Computed values

amorphous SiO2 surface bearing 4.1 OH groups per nm², reaction O-[C8H11O2Si]* + Hf(NMe2)4 → O-Hf(NMe2)3* + [C8H11O2Si]NMe2 (Hf(NMe2)4 = tetrakis(dimethylamido)hafnium) at a full inhibitor layer of trimethoxy(phenyl)silane (bound by SiPh(OMe)3 + H* → SiC8H11O2* + CH4O; 2.1 per nm²), less one molecule per cell,, lateral cell area 1.45 nm², under 10 Pa of gas / transition-state theory on rev-vdW-DF2//r2SCAN+rVV10 (remark: not checked against measurements; from a constrained structure, not a true saddle; one patch of a glass that a learned potential made; the reference layer relaxed to a lower form; the slab has a lower form; with estimated vibrations) / log10 of the net rate per site in s⁻¹, ignoring competing reactions (150 °C): -8.2 / log10 of the net rate per site in s⁻¹, ignoring competing reactions (250 °C): -7.5 / log10 of the net rate per site in s⁻¹, ignoring competing reactions (350 °C): -7.0
clean Ru(0001), reaction Hf(NMe2)4 → C8H23HfN4* + H* (by C-H scission; Hf(NMe2)4 = tetrakis(dimethylamido)hafnium) at a full inhibitor layer of acetylacetone (enol) (bound by Hacac → C5H7O2* + ½ H2; 2.5 per nm²), lateral cell area 1.57 nm², under 10 Pa of gas / transition-state theory on optB88-vdW//r2SCAN+rVV10 (remark: not checked against measurements; assumes that the H is carried off; the inhibitors move aside, over an unknown barrier; with estimated vibrations) / log10 of the net rate per site in s⁻¹, ignoring competing reactions (150 °C): -5.5 / log10 of the net rate per site in s⁻¹, ignoring competing reactions (250 °C): -5.8 / log10 of the net rate per site in s⁻¹, ignoring competing reactions (350 °C): -5.9